Calculated properties

[HISS] Ge3≡Ge• dangling bond near the GeO₂/Ge(001) interface, model 2, 0.2 Å into the Ge from interface 2, total charge 0, reaction: Ge• + H2 → Ge-H + H (remark: one path at one site in one model; the released atom ends up bonded, not free; not checked against measurements): energy of the initial state relative to the neutral dangling bond alone and H2 in the gas = 0.16 eV, energy of the transition state relative to the neutral dangling bond alone and H2 in the gas = 1.53 eV, energy of the final state relative to the neutral dangling bond alone and H2 in the gas = 0.15 eV, reaction energy from separated reactants to separated products = 1.36 eV
[HSE06] an N dangling bond (backed by two Si) near the interface of Si3N4 on the polar faces of Al0.25Ga0.75N, 4.8 Å into the amorphous Si3N4 from interface 2, the N face, (000-1), of Al0.25Ga0.75N against Si3N4, total charge 0, reaction: N• + H2 → N-H + H (remark: one path at one site in one model; not checked against measurements): energy of the initial state relative to the neutral dangling bond alone and H2 in the gas = 0.48 eV, energy of the transition state relative to the neutral dangling bond alone and H2 in the gas = 0.55 eV, energy of the final state relative to the neutral dangling bond alone and H2 in the gas = 0.04 eV, reaction energy from separated reactants to separated products = -0.21 eV
[LC-ωPBE] a Ge dangling bond (backed by two Ge and one Si) near the interface of SiO2 on relaxed Si0.25Ge0.75(001), 0.5 Å into the Si0.25Ge0.75 from interface 2, total charge 0, reaction: Ge• + H2 → Ge-H + H (remark: one path at one site in one model; the released atom ends up bonded, not free; the reactants have a lower arrangement; the same calculation in HSE06 missed its lab check): energy of the initial state relative to the neutral dangling bond alone and H2 in the gas = 0.74 eV
[r2SCAN] dangling bond on an N atom bonded to two Ga and one Al, near SiO₂/polar-Al₀.₂₅Ga₀.₇₅N interfaces, 0.8 Å into the Al0.25Ga0.75N from interface 2, the N face, (000-1), of Al0.25Ga0.75N against SiO2, total charge 0, reaction: N• + H2 → N-H + H (remark: one path at one site in one model; the start is hardly a minimum; the reactants have a lower arrangement; not checked against measurements): energy of the initial state relative to the neutral dangling bond alone and H2 in the gas = 0.55 eV
[r2SCAN] Ga DB backed by three N atoms near the interface of Si₃N₄ with the polar faces of GaN, 0.6 Å into the GaN from interface 1, the Ga face, (0001), of GaN against Si3N4, total charge 0, reaction: Ga• + H2 → Ga-H + H (remark: one path at one site in one model; the released atom ends up bonded, not free; the H2 is bound to the site; not checked against measurements): energy of the initial state relative to the neutral dangling bond alone and H2 in the gas = 0.66 eV, energy of the transition state relative to the neutral dangling bond alone and H2 in the gas = 1.27 eV, energy of the final state relative to the neutral dangling bond alone and H2 in the gas = 0.00 eV, reaction energy from separated reactants to separated products = 1.31 eV
[HSE06] a C dangling bond (backed by three Si) near the interface of SiO2 on the polar faces of 4H-SiC, 0.8 Å into the 4H-SiC from interface 2, the C face, (000-1), of 4H-SiC against SiO2, total charge 0, reaction: C• + H2 → C-H + H (remark: one path at one site in one model; this method missed its lab check): energy of the initial state relative to the neutral dangling bond alone and H2 in the gas = 0.05 eV, energy of the transition state relative to the neutral dangling bond alone and H2 in the gas = 0.70 eV, energy of the final state relative to the neutral dangling bond alone and H2 in the gas = 0.15 eV, reaction energy from separated reactants to separated products = 0.10 eV
[LC-ωPBE] near-interface N dangling bond back-bonded to three Ga atoms in Al₂SiO₅/GaN(0001), 1.1 Å into the GaN from interface 2, the N face, (000-1), of GaN against Al2SiO5, total charge 0, reaction: among the atoms of N• + H2, a step that breaks N-H and forms N-H (remark: one path at one site in one model; the dangling bond's spin starts on another atom; not checked against measurements): energy of the initial state relative to the neutral dangling bond alone and H2 in the gas = 0.12 eV, energy of the final state relative to the neutral dangling bond alone and H2 in the gas = 0.12 eV, reaction energy from separated reactants to separated products = -0.42 eV
[LC-ωPBE] a Ga dangling bond (backed by two As and one O) near the interface of Al2O3 on Ga-terminated GaAs(001), 0.8 Å into the GaAs from interface 1, the upper cation-terminated (001) face of GaAs against Al2O3, total charge 0, reaction: Ga• + H2 → Ga-H + H (remark: one path at one site in one model; the released atom ends up bonded, not free; not checked against measurements): energy of the initial state relative to the neutral dangling bond alone and H2 in the gas = 0.50 eV, energy of the transition state relative to the neutral dangling bond alone and H2 in the gas = 1.31 eV, energy of the final state relative to the neutral dangling bond alone and H2 in the gas = 0.11 eV, reaction energy from separated reactants to separated products = 1.19 eV
[LC-ωPBE] undercoordinated Si atom (two bonds to O, one to Si, one dangling) near the boundary between SiO₂ and the (110) surface of Si₀.₇₅Ge₀.₂₅ strained to a Si substrate, 1.4 Å into the amorphous SiO2 from interface 1, total charge 0, reaction: Si• + H2 → Si-H + H (remark: one path at one site in one model; the released atom ends up bonded, not free; the same calculation in HSE06 missed its lab check): energy of the initial state relative to the neutral dangling bond alone and H2 in the gas = 0.16 eV, energy of the transition state relative to the neutral dangling bond alone and H2 in the gas = 0.96 eV, energy of the final state relative to the neutral dangling bond alone and H2 in the gas = 0.25 eV, reaction energy from separated reactants to separated products = 0.62 eV
[LC-ωPBE] a Si dangling bond (backed by two Si and one O) near the interface of HfSiO4 on Si(001), 0.7 Å into the Si from interface 1, the upper (001) face of Si against HfSiO4, total charge 0, reaction: Si• + H2 → Si-H + H (remark: one path at one site in one model; the released atom ends up bonded, not free; the same calculation in HSE06 missed its lab check): energy of the initial state relative to the neutral dangling bond alone and H2 in the gas = 0.18 eV, energy of the transition state relative to the neutral dangling bond alone and H2 in the gas = 1.18 eV, reaction energy from separated reactants to separated products = 0.86 eV
[r2SCAN+rVV10] a Si dangling bond (backed by two O and one Si) near the interface of SiO2 on Si(110), 1.4 Å into the amorphous SiO2 from interface 1, total charge 0, reaction: Si• + H2 → Si-H + H (remark: one path at one site in one model; the released atom ends up bonded, not free; the same calculation in HSE06 missed its lab check): energy of the initial state relative to the neutral dangling bond alone and H2 in the gas = -0.01 eV, energy of the transition state relative to the neutral dangling bond alone and H2 in the gas = 0.82 eV, energy of the final state relative to the neutral dangling bond alone and H2 in the gas = 0.06 eV, reaction energy from separated reactants to separated products = 0.81 eV
[HSE06] SiO₂ on Si₀.₅Ge₀.₅(001) coherently strained to Si, Si dangling bond (backed by two Si and one Ge, a centre of the Pb family) near the interface, 0.9 Å into the Si0.5Ge0.5 from interface 1, total charge 0, reaction: Si• + H2 → Si-H + H (remark: one path at one site in one model; the released atom ends up bonded, not free; the reactants have a lower arrangement; this method missed its lab check): energy of the initial state relative to the neutral dangling bond alone and H2 in the gas = 0.13 eV